Relaxed structures from a DFT study of these cases:
- interstitial H in Al3Nb (I4/mmm)
- off-center H on Al's site in Al3Nb (I4/mmm)
- interstitial H next to a vacancy of Nb in Al3Nb (I4/mmm)

They can include metastable forms and reference structures, such as a clean host or a free molecule. Learned potentials proposed many of the starting structures, and made any amorphous part.

A periodic cell (Al191HNb64), relaxed in r2SCAN:
256
Lattice="0 0 -17.1583 0 -15.3384 8.5792 -15.3384 0 8.5792" pbc="T T T"
Nb 0 -0.049 -17.112
Al 0 -1.918 -15.013
Al 0 -3.836 -12.873
Nb -1.921 -1.922 -12.864
Al -3.833 0.001 -12.876
Al 0 0 -12.879
Al 0 -9.612 -10.719
Al -1.914 -7.675 -10.724
Al -3.834 -5.754 -10.723
Al 0 -5.754 -10.724
Al -5.753 -3.834 -10.723
Al -1.918 -3.835 -10.725
Al -7.673 -1.914 -10.723
Al -3.835 -1.917 -10.725
Al 0 -1.918 -10.727
Al -5.753 0.001 -10.724
Al -1.918 -0.001 -10.727
Nb -3.827 -11.511 -8.573
Al -1.92 -9.584 -8.582
Nb -3.834 -7.668 -8.579
Nb 0 -7.665 -8.58
Al -5.752 -5.752 -8.58
Al -1.917 -5.752 -8.579
Nb -7.671 -3.833 -8.579
Nb -3.836 -3.835 -8.579
Nb 0 -3.835 -8.581
Al -9.595 -1.912 -8.584
Al -5.753 -1.916 -8.578
Al -1.918 -1.917 -8.582
Nb -7.671 0.001 -8.578
Nb -3.837 -0.001 -8.581
Nb 0 -0.003 -8.59
Nb 0 -11.455 -8.532
Al -1.909 -15.336 -6.439
Al -3.82 -13.421 -6.442
Al 0 -13.421 -6.448
Al -5.747 -11.508 -6.434
Al -1.909 -11.506 -6.439
Al -7.668 -9.59 -6.434
Al -3.831 -9.589 -6.434
Al 0 -9.586 -6.433
Al -9.587 -7.672 -6.433
Al -5.751 -7.671 -6.434
Al -1.917 -7.668 -6.433
Al -11.504 -5.753 -6.433
Al -7.669 -5.752 -6.433
Al -3.835 -5.75 -6.433
Al 0 -5.749 -6.435
Al -13.421 -3.836 -6.433
Al -9.587 -3.833 -6.434
Al -5.751 -3.832 -6.433
Al -1.917 -3.831 -6.434
Al -11.507 -1.915 -6.434
Al -7.67 -1.913 -6.434
Al -3.832 -1.913 -6.432
Al 0 -1.918 -6.441
Nb -5.755 -13.421 -4.287
Nb -1.919 -13.421 -4.283
Al -11.514 -11.508 -4.273
Al -7.672 -11.505 -4.288
Al -3.833 -11.505 -4.297
Al 0 -11.504 -4.3
Nb -9.589 -9.591 -4.288
Nb -5.753 -9.587 -4.289
Nb -1.921 -9.581 -4.284
Al -11.506 -7.676 -4.283
Al -7.671 -7.671 -4.287
Al -3.836 -7.667 -4.289
Al 0 -7.668 -4.294
Nb -13.421 -5.755 -4.289
Nb -9.586 -5.754 -4.289
Nb -5.752 -5.75 -4.289
Nb -1.917 -5.749 -4.289
Al -11.502 -3.837 -4.289
Al -7.667 -3.833 -4.287
Al -3.832 -3.828 -4.283
Al 0 -3.829 -4.285
Nb -13.418 -1.922 -4.284
Nb -9.585 -1.917 -4.289
Nb -5.749 -1.913 -4.288
Nb -1.912 -1.913 -4.295
Al -11.505 0.001 -4.297
Al 0 -0.003 -4.303
Al 0 -13.421 -2.15
Al -9.595 -15.332 -2.142
Al -11.534 -13.421 -2.142
Al -7.672 -13.421 -2.144
Al -3.835 -13.421 -2.147
Al -13.513 -11.585 -2.133
Al -9.595 -11.51 -2.142
Al -5.753 -11.505 -2.144
Al -1.918 -11.503 -2.148
Al -11.538 -9.62 -2.142
Al -7.673 -9.59 -2.144
Al -3.835 -9.586 -2.146
Al 0 -9.586 -2.148
Al -13.425 -7.675 -2.145
Al -9.597 -7.68 -2.144
Al -5.753 -7.67 -2.144
Al -1.918 -7.669 -2.146
Al -11.504 -5.754 -2.144
Al -7.669 -5.752 -2.144
Al 0 -5.75 -2.145
Al -3.834 -5.75 -2.144
Al -13.421 -3.835 -2.146
Al -9.585 -3.834 -2.144
Al -5.741 -3.823 -2.144
Al -1.914 -3.829 -2.145
Al -11.503 -1.917 -2.146
Al -7.666 -1.914 -2.144
Al -3.801 -1.884 -2.142
Al 0 -1.891 -2.14
Al -13.42 -0.001 -2.148
Al -9.586 0.001 -2.144
Al -13.487 -13.421 -0.071
Nb -11.511 -15.331 0.006
Al -9.595 -13.421 -0.001
Al -5.752 -13.421 0.002
Al -1.918 -13.421 -0.008
Nb -11.511 -11.511 0.006
Nb -7.671 -11.505 0.001
Nb -3.837 -11.503 -0.002
Nb 0 -11.5 -0.011
Al -13.419 -9.584 -0.003
Al -9.595 -9.592 -0.004
Al -5.753 -9.588 0.001
Al -1.918 -9.586 -0.003
Nb -11.504 -7.668 0.001
Nb -7.671 -7.671 0.001
Nb -3.836 -7.669 0
Nb 0 -7.669 -0.002
Al -13.421 -5.752 0
Al -9.586 -5.752 -0.001
Al -5.752 -5.751 -0.001
Al -1.917 -5.752 0
Nb -11.502 -3.835 0
Nb -7.667 -3.833 0.001
Nb -3.834 -3.836 0.001
Nb 0 -3.839 -0.001
Al -13.42 -1.917 -0.003
Al -9.585 -1.916 0.001
Al -5.744 -1.912 -0.004
Al -1.92 -1.92 -0.003
Nb -11.501 -0.001 -0.002
Nb -7.667 0.001 0.001
Al -13.429 -15.336 2.14
Al -9.591 -15.334 2.145
Al -5.748 -15.336 2.147
Al -1.915 -15.334 2.139
Al -11.518 -13.421 2.138
Al -7.67 -13.421 2.146
Al -3.827 -13.421 2.143
Al 0 -13.421 2.117
Al -13.429 -11.506 2.14
Al -9.591 -11.508 2.145
Al -5.748 -11.506 2.147
Al -1.915 -11.508 2.139
Al -11.507 -9.589 2.145
Al -7.67 -9.59 2.145
Al -3.832 -9.591 2.147
Al 0 -9.586 2.139
Al -13.421 -7.668 2.146
Al -9.587 -7.671 2.145
Al -5.751 -7.672 2.147
Al -1.917 -7.672 2.146
Al -11.504 -5.75 2.146
Al -7.669 -5.752 2.146
Al -3.835 -5.753 2.146
Al 0 -5.754 2.145
Al -13.421 -3.831 2.146
Al -9.587 -3.832 2.147
Al -5.751 -3.833 2.145
Al -1.917 -3.836 2.146
Al -11.507 -1.913 2.147
Al -7.668 -1.913 2.145
Al -3.831 -1.915 2.145
Al -7.666 -15.337 4.291
Al -3.824 -15.334 4.306
Nb -13.419 -13.421 4.296
Nb -9.584 -13.421 4.292
Nb -5.746 -13.421 4.291
Nb -1.905 -13.421 4.257
Al -11.505 -11.505 4.282
Al -7.666 -11.505 4.291
Al -3.824 -11.508 4.306
Al 0 -11.501 4.277
Nb -13.418 -9.581 4.295
Nb -9.585 -9.587 4.29
Nb -5.749 -9.591 4.291
Nb -1.912 -9.591 4.284
Al -11.502 -7.667 4.29
Al -7.667 -7.671 4.292
Al -3.832 -7.676 4.296
Al 0 -7.675 4.294
Nb -9.586 -5.75 4.291
Nb -5.752 -5.754 4.291
Nb -1.917 -5.755 4.29
Nb -13.421 -5.749 4.29
Al -11.506 -3.828 4.296
Al -7.671 -3.833 4.292
Al -3.836 -3.837 4.29
Nb -13.426 -1.913 4.284
Nb -9.589 -1.913 4.291
Nb -5.753 -1.917 4.29
H 0 -13.421 5.107
Al -5.743 -15.332 6.438
Al -1.826 -15.257 6.446
Al -11.504 -13.421 6.432
Al -7.666 -13.421 6.436
Al -3.804 -13.421 6.437
Al -1.826 -11.585 6.446
Al -13.42 -11.503 6.431
Al -9.586 -11.505 6.435
Al -5.743 -11.51 6.438
Al -11.503 -9.586 6.434
Al -7.666 -9.59 6.435
Al -3.801 -9.62 6.437
Al -13.421 -7.669 6.433
Al -9.585 -7.67 6.435
Al -5.741 -7.68 6.435
Al -7.669 -5.752 6.435
Al -11.504 -5.75 6.435
Al -13.425 -3.829 6.434
Al -9.597 -3.823 6.435
Al -11.538 -1.884 6.437
Al -1.851 -13.421 8.508
Nb -3.827 -15.331 8.585
Al -13.42 -13.421 8.571
Al -9.586 -13.421 8.581
Al -5.744 -13.421 8.578
Nb -11.501 -11.503 8.577
Nb -7.667 -11.505 8.58
Al -13.42 -9.586 8.577
Al -9.585 -9.588 8.58
Al -5.744 -9.592 8.575
Nb -11.502 -7.669 8.58
Nb -7.667 -7.671 8.58
Al -13.421 -5.752 8.58
Al -9.586 -5.751 8.578
Nb -11.504 -3.836 8.58
Al -13.419 -1.92 8.576
Al -13.424 -15.334 10.718
Al -9.59 -15.336 10.726
Al -5.747 -15.334 10.724
Al -11.512 -13.421 10.722
Al -7.669 -13.421 10.725
Al -13.424 -11.508 10.718
Al -9.59 -11.506 10.726
Al -11.507 -9.591 10.726
Al -13.421 -7.672 10.725
Nb -13.433 -13.421 12.836
Al -11.514 -15.334 12.885
Al -7.672 -15.337 12.87
Nb -9.592 -13.421 12.87
Nb -13.426 -9.591 12.863
Al -13.513 -15.257 15.026

A periodic cell (Al192HNb63), relaxed in r2SCAN:
256
Lattice="0 0 -17.1583 0 -15.3384 8.5792 -15.3384 0 8.5792" pbc="T T T"
Al 0 -1.932 -14.999
Al -1.932 0 -14.999
Nb -1.918 -5.752 -12.866
Al 0 -3.836 -12.88
Nb -5.752 -1.918 -12.866
Nb -1.912 -1.912 -12.875
Al -3.836 0 -12.88
Al 0 0 -12.931
Al 0 -9.595 -10.734
Al -1.918 -7.673 -10.724
Al -3.835 -5.752 -10.723
Al 0 -5.755 -10.725
Al -5.752 -3.835 -10.723
Al -1.916 -3.838 -10.723
Al -7.673 -1.918 -10.724
Al -3.838 -1.916 -10.723
Al 0 -1.915 -10.725
Al -9.595 0 -10.734
Al -5.755 0 -10.725
Al -1.915 0 -10.725
Al -1.845 -13.494 -8.567
Nb 0 -11.526 -8.585
Al -1.921 -9.591 -8.577
Nb -3.834 -7.67 -8.579
Nb 0 -7.683 -8.58
Al -5.752 -5.752 -8.579
Al -1.917 -5.757 -8.581
Nb -7.67 -3.834 -8.579
Nb -3.832 -3.832 -8.576
Nb 0 -3.835 -8.577
Al -9.591 -1.921 -8.577
Al -5.757 -1.917 -8.581
Al -1.918 -1.918 -8.585
Al -13.494 -1.845 -8.567
Nb -11.526 0 -8.585
Nb -7.683 0 -8.58
Nb -3.835 0 -8.577
Nb 0 0 -8.579
Al -3.834 -13.414 -6.443
Al 0 -13.406 -6.42
Al -5.752 -11.503 -6.434
Al -1.924 -11.504 -6.443
Al -7.669 -9.586 -6.435
Al -3.835 -9.586 -6.434
Al 0 -9.593 -6.428
Al -9.586 -7.669 -6.435
Al -5.753 -7.67 -6.435
Al -1.919 -7.673 -6.434
Al -11.503 -5.752 -6.434
Al -7.67 -5.753 -6.435
Al -3.836 -5.754 -6.434
Al 0 -5.758 -6.435
Al -13.414 -3.834 -6.443
Al -9.586 -3.835 -6.434
Al -5.754 -3.836 -6.434
Al -1.918 -3.84 -6.436
Al -11.504 -1.924 -6.443
Al -7.673 -1.919 -6.434
Al -3.84 -1.918 -6.436
Al 0 -1.921 -6.443
Al -13.406 0 -6.42
Al -9.593 0 -6.428
Al -5.758 0 -6.435
Al -1.921 0 -6.443
Nb -5.752 -13.421 -4.287
Nb -1.912 -13.426 -4.295
Al -11.504 -11.504 -4.285
Al -7.668 -11.502 -4.289
Al -3.832 -11.506 -4.293
Al 0 -11.502 -4.301
Nb -9.587 -9.587 -4.29
Nb -5.751 -9.588 -4.289
Nb -1.918 -9.586 -4.287
Al -11.502 -7.668 -4.289
Al -7.669 -7.669 -4.29
Al -3.836 -7.67 -4.289
Al 0 -7.67 -4.289
Nb -13.421 -5.752 -4.287
Nb -9.588 -5.751 -4.289
Nb -5.751 -5.751 -4.29
Nb -1.919 -5.754 -4.293
Al -11.506 -3.832 -4.293
Al -7.67 -3.836 -4.289
Al -3.834 -3.834 -4.285
Al 0 -3.846 -4.296
Nb -13.426 -1.912 -4.295
Nb -9.586 -1.918 -4.287
Nb -5.754 -1.919 -4.293
Nb -1.908 -1.908 -4.268
Al -11.502 0 -4.301
Al -7.67 0 -4.289
Al -3.846 0 -4.296
Al 0 0 -4.34
Al 0 -5.743 -2.155
Al 0 -1.966 -2.171
Al -5.743 0 -2.155
Al -1.966 0 -2.171
Al -11.498 -13.406 -2.133
Al -7.673 -13.421 -2.145
Al -3.838 -13.422 -2.144
Al 0 -13.423 -2.146
Al -13.406 -11.498 -2.133
Al -9.583 -11.501 -2.144
Al -5.752 -11.504 -2.144
Al -1.916 -11.501 -2.144
Al -11.501 -9.583 -2.144
Al -7.669 -9.586 -2.144
Al -3.835 -9.586 -2.144
Al 0 -9.584 -2.146
Al -13.421 -7.673 -2.145
Al -9.586 -7.669 -2.144
Al -5.753 -7.67 -2.144
Al -1.918 -7.665 -2.145
Al -11.504 -5.752 -2.144
Al -7.67 -5.753 -2.144
Al -3.837 -5.755 -2.144
Al -13.422 -3.838 -2.144
Al -9.586 -3.835 -2.144
Al -5.755 -3.837 -2.144
Al -1.933 -3.84 -2.133
Al -11.501 -1.916 -2.144
Al -7.665 -1.918 -2.145
Al -3.84 -1.933 -2.133
Al -13.423 0 -2.146
Al -9.584 0 -2.146
H 0 0 -1.69
Al -13.494 -13.494 0.012
Al -9.591 -13.417 0.002
Al -5.757 -13.421 -0.001
Al -1.918 -13.42 -0.006
Nb -11.511 -11.511 0.001
Nb -7.67 -11.505 0
Nb -3.832 -11.506 0.003
Nb 0 -11.504 0.002
Al -13.417 -9.591 0.002
Al -9.59 -9.59 0.001
Al -5.752 -9.587 0
Al -1.917 -9.582 -0.001
Nb -11.505 -7.67 0
Nb -7.669 -7.669 0
Nb -3.834 -7.668 0
Nb 0 -7.655 -0.001
Al -13.421 -5.757 -0.001
Al -9.587 -5.752 0
Al -5.749 -5.749 0.001
Al -1.921 -5.747 0.002
Nb -11.506 -3.832 0.003
Nb -7.668 -3.834 0
Nb -3.827 -3.827 0.001
Nb 0 -3.813 -0.006
Al -13.42 -1.918 -0.006
Al -9.582 -1.917 -0.001
Al -5.747 -1.921 0.002
Al -1.845 -1.845 0.012
Nb -11.504 0 0.002
Nb -7.655 0 -0.001
Nb -3.813 0 -0.006
Al -11.504 -13.414 2.136
Al -7.673 -13.419 2.145
Al -3.84 -13.42 2.143
Al 0 -13.417 2.136
Al -13.414 -11.504 2.136
Al -9.586 -11.503 2.145
Al -5.754 -11.502 2.145
Al -1.918 -11.498 2.143
Al -11.503 -9.586 2.145
Al -7.67 -9.586 2.145
Al -3.836 -9.585 2.145
Al 0 -9.58 2.144
Al -13.419 -7.673 2.145
Al -9.586 -7.67 2.145
Al -5.753 -7.669 2.145
Al -1.919 -7.665 2.145
Al -11.502 -5.754 2.145
Al -7.669 -5.753 2.145
Al -3.835 -5.752 2.145
Al -13.42 -3.84 2.143
Al -9.585 -3.836 2.145
Al -5.752 -3.835 2.145
Al -1.924 -3.834 2.136
Al -11.498 -1.918 2.143
Al -7.665 -1.919 2.145
Al -3.834 -1.924 2.136
Al -13.417 0 2.136
Al -9.58 0 2.144
Al 0 -5.745 2.152
Al -5.745 0 2.152
Nb -13.426 -13.426 4.284
Nb -9.586 -13.421 4.292
Nb -5.754 -13.419 4.286
Nb -1.908 -13.431 4.311
Al -11.506 -11.506 4.287
Al -7.67 -11.502 4.29
Al -3.834 -11.504 4.294
Al 0 -11.492 4.283
Nb -13.421 -9.586 4.292
Nb -9.588 -9.588 4.29
Nb -5.751 -9.587 4.29
Nb -1.919 -9.585 4.286
Al -11.502 -7.67 4.29
Al -7.669 -7.669 4.289
Al -3.836 -7.668 4.29
Al 0 -7.668 4.29
Nb -13.419 -5.754 4.286
Nb -9.587 -5.751 4.29
Nb -5.751 -5.751 4.29
Al -11.504 -3.834 4.294
Al -7.668 -3.836 4.29
Al -3.832 -3.832 4.287
Nb -13.431 -1.908 4.311
Nb -9.585 -1.919 4.286
Al -11.492 0 4.283
Al -7.668 0 4.29
Al -11.501 -13.422 6.435
Al -7.665 -13.421 6.435
Al -3.84 -13.406 6.446
Al 0 -13.372 6.408
Al -13.422 -11.501 6.435
Al -9.586 -11.504 6.435
Al -5.755 -11.501 6.435
Al -1.933 -11.498 6.446
Al -11.504 -9.586 6.435
Al -7.67 -9.586 6.435
Al -3.837 -9.583 6.435
Al -13.421 -7.665 6.435
Al -9.586 -7.67 6.435
Al -5.753 -7.669 6.435
Al -11.501 -5.755 6.435
Al -7.669 -5.753 6.435
Al -13.406 -3.84 6.446
Al -9.583 -3.837 6.435
Al -11.498 -1.933 6.446
Al -13.372 0 6.408
Al -13.42 -13.42 8.573
Al -9.582 -13.421 8.578
Al -5.747 -13.417 8.581
Nb -11.506 -11.506 8.582
Nb -7.668 -11.505 8.579
Nb -3.827 -11.511 8.58
Al -13.421 -9.582 8.578
Al -9.587 -9.587 8.58
Al -5.749 -9.59 8.58
Nb -11.505 -7.668 8.579
Nb -7.669 -7.669 8.579
Al -13.417 -5.747 8.581
Al -9.59 -5.749 8.58
Nb -11.511 -3.827 8.58
Al -11.498 -13.42 10.722
Al -7.665 -13.419 10.724
Al -13.42 -11.498 10.722
Al -9.585 -11.502 10.724
Al -11.502 -9.585 10.724
Al -13.419 -7.665 10.724
Nb -13.431 -13.431 12.89
Nb -9.585 -13.419 12.866
Nb -13.419 -9.585 12.866
